DFT results

compound; symmetry; case; method; remark; result
Al (aluminium); Fm-3m; F-N complex (off-center substitutional F at the Al site, interstitial N), 108-site cell, pair separation 2.46 Å, 2 common host neighbours, F with 3 and N with 4 Al neighbours; PBEsol on rescaled r²SCAN geometries; "not checked against measurements; takes r2SCAN's k-mesh correction, which is too large for this functional; may include binding to the vacancy beside F; the interaction reaches far, so further shells and periodic images may matter"; binding energy (positive if they attract) 0.261 eV
Cu (copper); Fm-3m; N-O interstitial pair, 108-atom host supercell; r2SCAN; not checked against measurements; binding energy (of the most stable configuration found, positive if they attract) 0.079 eV
lone nickel atom on a free-standing one-layer 1T-PtSe2 membrane with two Se vacancies, one in each face and as near each other as possible; -; -; RPBE on r²SCAN+rVV10 geometries; the same calculation in r2SCAN+rVV10 missed its lab check; "binding energy (at its deepest site, against the free atom, positive if bound) 3.81 eV; energy relative to the free atom (at the transition state for passing through) -2.83 eV"
one In adatom on free-standing graphene with an alternating N,O rim-substituted divacancy (4 substituted sites); -; -; RPBE on r²SCAN+rVV10 geometries; the same calculation in r2SCAN+rVV10 missed its lab check; "binding energy (at its deepest site, against the free atom, positive if bound) 1.63 eV; energy relative to the free atom (at the transition state for passing through) 0.47 eV; energy relative to an adatom on the pristine sheet (at its deepest site) -1.27 eV; energy relative to an adatom on the pristine sheet (at the transition state for passing through) 0.84 eV"
K single atom + V_S(top) in free-standing 1H-WS2 monolayer; -; -; r²SCAN+rVV10; this method missed its lab check; "binding energy (at its deepest site, against the free atom, positive if bound) 2.65 eV; energy relative to the free atom (at the transition state for passing through) 8.53 eV; energy relative to bulk K (at its deepest site) -1.73 eV; energy relative to bulk K (at the transition state for passing through) 9.45 eV; energy relative to an adatom on the pristine sheet (at its deepest site) -1.17 eV; energy relative to an adatom on the pristine sheet (at the transition state for passing through) 10.01 eV"
single Pt atom on freestanding 1H-phase WSe2 monolayer with both Se atoms removed from each of two neighbouring columns; -; -; HSE06+rVV10 on r²SCAN+rVV10 geometries; the same calculation in r2SCAN+rVV10 missed its lab check; "binding energy (at its deepest site, against the free atom, positive if bound) 5.65 eV; energy relative to the free atom (at the transition state for passing through) -4.81 eV; energy relative to an adatom on the pristine sheet (at its deepest site) -3.07 eV; energy relative to an adatom on the pristine sheet (at the transition state for passing through) -2.23 eV"
one Y atom on free-standing monolayer h-BN with a 21.8° tilt boundary of pentagons and heptagons, with B-B bonds; -; -; rev-vdW-DF2 on r²SCAN+rVV10 geometries; the same calculation in r2SCAN+rVV10 missed its lab check; "binding energy (at its deepest site, against the free atom, positive if bound) 1.97 eV; energy relative to the free atom (at the transition state for passing through) 2.51 eV; energy relative to an adatom on the pristine sheet (at its deepest site) -1.40 eV; energy relative to an adatom on the pristine sheet (at the transition state for passing through) 3.08 eV"
one Zn atom on free-standing pristine monolayer 1T-SnS2; -; -; r²SCAN+rVV10; this method missed its lab check; "binding energy (at its deepest site, against the free atom, positive if bound) 1.18 eV; energy relative to bulk Zn (at its deepest site) 0.51 eV"
one tantalum atom on an unsupported 1H-NbS2 monolayer with a pair of sulfur vacancies stacked directly above one another in the two faces; -; -; RPBE on rev-vdW-DF2 geometries; "the same calculation in r2SCAN+rVV10 missed its lab check; includes a lasting relaxation of the sheet"; "binding energy (at its deepest site, against the free atom, positive if bound) 6.96 eV; energy relative to the free atom (at the transition state for passing through) -5.40 eV; energy relative to an adatom on the pristine sheet (at its deepest site) 0.01 eV; energy relative to an adatom on the pristine sheet (at the transition state for passing through) 1.58 eV"
single Na atom on unsupported pristine monolayer hexagonal BN at 4% equibiaxial tensile strain; -; -; r²SCAN+rVV10; this method missed its lab check; "binding energy (at its deepest site, against the free atom, positive if bound) 0.14 eV; energy relative to the free atom (at the transition state for passing through) 8.01 eV; energy relative to bulk Na (at its deepest site) 0.99 eV; energy relative to bulk Na (at the transition state for passing through) 9.14 eV"
one iron atom on an unsupported 1H-MoTe2 monolayer with a pair of tellurium vacancies stacked directly above one another in the two faces; -; -; RPBE on r²SCAN+rVV10 geometries; the same calculation in r2SCAN+rVV10 missed its lab check; "binding energy (at its deepest site, against the free atom, positive if bound) 3.06 eV; energy relative to the free atom (at the transition state for passing through) -2.31 eV; energy relative to an adatom on the pristine sheet (at its deepest site) -2.07 eV; energy relative to an adatom on the pristine sheet (at the transition state for passing through) -1.33 eV"
Li single atom + V_Se(top) in free-standing 1H-MoSe2 monolayer; -; -; HSE06+rVV10 on r²SCAN+rVV10 geometries; the same calculation in r2SCAN+rVV10 missed its lab check; "binding energy (at its deepest site, against the free atom, positive if bound) 2.79 eV; energy relative to an adatom on the pristine sheet (at its deepest site) -1.16 eV"
one In atom on free-standing monolayer 1H-TaS2 with one Ta vacancy; -; -; rev-vdW-DF2; the same calculation in r2SCAN+rVV10 missed its lab check; "binding energy (at its deepest site, against the free atom, positive if bound) 4.45 eV; energy relative to bulk In (at its deepest site) -2.02 eV; energy relative to an adatom on the pristine sheet (at its deepest site) -1.26 eV"
Ir (iridium); Fm-3m; complex of two titanium atoms replacing two iridium atoms, 2.86 Å pair in a 108-site cell, parent sites 2.72 Å apart, 4 host atoms common to both first shells; r2SCAN; "this method missed its lab check on indium's pairs in Cu and Ag; the interaction reaches far, so further shells and periodic images may matter"; binding energy (positive if they attract) -0.487 eV
one titanium atom on an unsupported, defect-free monolayer of 1H-MoTe2; -; -; HSE06+rVV10 on r²SCAN+rVV10 geometries; the same calculation in r2SCAN+rVV10 missed its lab check; "binding energy (at its deepest site, against the free atom, positive if bound) 4.58 eV; energy relative to the free atom (at the transition state for passing through) -0.97 eV"
one Zn adatom on free-standing graphene containing a V3 triple vacancy; -; -; RPBE on r²SCAN+rVV10 geometries; the same calculation in r2SCAN+rVV10 missed its lab check; "binding energy (at its deepest site, against the free atom, positive if bound) 1.19 eV; energy relative to an adatom on the pristine sheet (at its deepest site) -1.29 eV"